First-principles data

Compound  Space group  Theory  Energy of mixing from In2Ga2P3As and In2Ga2P3Sb in the Pmm2 structure [meV/atom]
Ga6In6P9Sb2As  Pm  DFT-PBEsol  2.716